DFT results

Within PBEsol, GaAgSr2 in Amm2, #38 is found to have a shear sound speed (polycrystalline) of 1.605 km s⁻¹ and a Debye temperature from elastic wave velocities of 171.8 K. Within PET-OMat-S (machine-learned potential), Sr4Ir4Ga2SiGe in I4mm is found to have a shear sound speed (polycrystalline) of 2.013 km s⁻¹ and a Debye temperature from elastic wave velocities of 229.7 K.